First-principles data

PET-OMat-S (machine-learned potential) gives In2Fe5Si [Fmmm] (remark: not the ground state) a bulk modulus of 116 GPa.
SevenNet-l3i5 (machine-learned potential) gives Hf2MnPt9 [P4/mmm] a bulk modulus of 212 GPa.
PET-OMat-S (machine-learned potential) gives ZnNiFe2N [P4/mmm] a bulk modulus of 154 GPa.
MACE-MPA-0 (machine-learned potential) gives tetragonal diplatinum silicide (remark: doubtful) a bulk modulus of 192 GPa.
PBEsol predicts that ordered Zr0.75Ti0.25Sb [P3m1] has a bulk modulus of 101 GPa.
PET-OMat-S (machine-learned potential) predicts that InCuAuZr [F-43m] has a bulk modulus of 117 GPa.
PET-OMat-S (machine-learned potential) gives SnZn5S5Se [Pm] a bulk modulus of 50 GPa.
r2SCAN predicts that K2MnSe2 [Ibam] (remark: not the ground state) has a bulk modulus of 24 GPa.
r2SCAN predicts that GaNi2Mo [P4/mmm] has a bulk modulus of 215 GPa.
PBEsol predicts that PtHfGe [Pnma] (fixed WPtGe cell) has a bulk modulus of 286 GPa.
rev-vdW-DF2 predicts that ordered Sn0.5Ge1.5O3 [R3] has a bulk modulus of 42 GPa.
PET-OMAD-S (machine-learned potential) gives InK2 [P6/mmm] a bulk modulus of 10 GPa.
MACE-MPA-0 (machine-learned potential) predicts that AuMn3V2 [P6_3/mmc] has a bulk modulus of 163 GPa.
LDA gives AuNaSe [P6_3/mmc] (fixed NaAuTe cell) a bulk modulus of 23 GPa.
PET-OMat-S (machine-learned potential) gives Hf5ScN4 [C2/m] a bulk modulus of 185 GPa.
PET-OMat-S (machine-learned potential) gives ZnCo2Sc3 [P4/mmm] (remark: not the ground state) a bulk modulus of 97 GPa.
PBEsol predicts that Mn2GeIn [P4/mmm] has a bulk modulus of 134 GPa.
MACE-MPA-0 (machine-learned potential) gives URh2Ga2 [Fmmm] a bulk modulus of 122 GPa.
HSE06 predicts that Ti3PbO [Pm-3m] has a bulk modulus of 94 GPa.
PBEsol gives CdRhSr2N [P4/mmm] a bulk modulus of 68 GPa.
MACE-MPA-0 (machine-learned potential) predicts that ordered Cd0.8Hg0.2S0.6Te0.4 [Cm] has a bulk modulus of 42 GPa.
r²SCAN+D3(BJ) predicts that Bi2S2Se [R3m] has a bulk modulus of 35 GPa.
PET-OMat-S (machine-learned potential) predicts that Cr5Hf3 [Cmmm] has a bulk modulus of 109 GPa.
SevenNet-0 (machine-learned potential) gives Mn4N [Pm-3m] a bulk modulus of 245 GPa.